Simulation summary

With hybrid DFT (HSE06), we obtain for a (11-20)-oriented surface of Si3Sn [R3m] (12.2 Å film with H-terminated surfaces) a computed Eg^dir of 1.498 eV.
With r²SCAN+rVV10, we obtain for a Sn-for-Al substitution (site 2 of 5) in Al7Cu [P2/m] (1 in every 28 substituted) a substitution energy E_sub of 1.0 eV.
With DFT (PBEsol), we obtain for a (0 0 1)-oriented surface of lithium niobate [C2/c] (19.6 Å slab) a computed electronic band gap of 2.8 eV. When bulk LiNbO3 (trigonal, R3c) is measured, the band gap is 4.0 eV.
With MACE-MPA-0 (machine-learned potential), we obtain for a (1 0 0)-oriented surface of niobium diarsenide [C2/m] (4.0 Å slab) a specific surface energy of 1.0 J m⁻².
Calculations on Ge2O6Ti [C2] with SevenNet-l3i5 (machine-learned potential) yield an enthalpy of formation of -2.1 eV/atom.
With DFT (PBE), we obtain for Mg substituting for Sc in thortveitite (Sc2Si2O7) [C2/m] (25% Mg) a M_tot per cell of 0.999 μ_B and a largest on-site spin moment of 0.166 μ_B.
Calculations on a sheet of In2SeS [R3m] (1 layer) with PBE+D3 (remark: doubtful) yield an electron affinity (EA) of 4.6 eV.
With DFT (PBEsol), we obtain for a (0 0 1)-oriented surface of C54-titanium disilicide (4.3 Å slab) a workfunction of 3.8 eV. In the lab, TiSi2 (Fddd) shows a work function of 4.1 eV.
Calculations on a (1 0 0)-oriented surface of titanium dioxide(B) [C2/m] (11.5 Å slab) with DFT (LDA) yield an electron affinity (EA) of 5.0 eV. In the lab, TiO2 (phase not stated) shows an electron affinity of 4.1 eV.
With HSE06@PBE, we obtain for AlGe2S5Sb [P3m1] (remark: doubtful: the step to a band edge, which was taken from another method's bands, may not hold here) a computed Eg^dir of 0.993 eV.
Calculations on a (1 1 0)-oriented surface of CoFe2Pd [P4/mmm] (7.8 Å slab) with SevenNet-0 (machine-learned potential) yield a specific surface energy of 1.5 J m⁻².
With DFT (PBEsol), we obtain for a (1 0 0)-oriented surface of CoFeNi [I4mm] (3.7 Å slab) a total magnetic moment per atom of 1.8 Bohr magnetons per atom.